Compound & Space group & Method & Result & observed \\
\hline
Mn$_{3}$P & No. 63 & r²SCAN & modulus of rigidity 87.8 GPa; elastic modulus 205 GPa; lateral contraction ratio ν 0.17; D$_{calc}$ 6.30 g/cm³; hydrostatic bulk modulus 102 GPa; elastic anisotropy index Aᵁ 0.22 & Mn3P (I-4): density 6.753 g/cm³ (X-ray) \\
MoNbS$_{4}$ & No. 187 & r²SCAN+rVV10 & bulk modulus 55 GPa & - \\
Ca7H12Br2 & P-6 & HSE & computed bandgap 4.66 eV & - \\
Pd6Zn5Si & Immm & r²SCAN & lightness in the CIE L*a*b* color space 78; CIELAB a* 4; CIELAB b* 13; chroma in the CIE L*a*b* colour space 13 & - \\
Ni$_{2}$H & No. 164 & r²SCAN & density of states at the Fermi level 1.11 per eV per atom & - \\
Cu$_{3}$Te$_{2}$O$_{6}$Cl$_{2}$ & No. 12 & r²SCAN+rVV10 & conduction-band effective mass 1.60 m_0 & - \\
PbCo$_{2}$(HPO$_{4}$)(PO$_{4}$)(OH)·H$_{2}$O & No. 11 & r²SCAN+U & effective mass of holes in the b direction 4.0 m_0; hole effective mass at 19 degrees from the direction perpendicular to the ab plane 27 m_0 & - \\
Fe$_{2}$Y$_{5}$Ca$_{2}$ & No. 64 & r²SCAN & average Bader volume of Ca 25.7 Å³; average Bader volume of Y 32.4 Å³; average Bader volume of Fe 32.0 Å³ & - \\